{"formula": "GaAlN2", "sg": "Cmmm", "xc": "r²SCAN", "shear modulus G [GPa]": 101, "Young's modulus [GPa]": 257}
{"formula": "monoclinic NaGeSiN3", "sg": "P21", "xc": "r2SCAN+rVV10", "shear modulus G [GPa]": 103, "Young's modulus [GPa]": 260}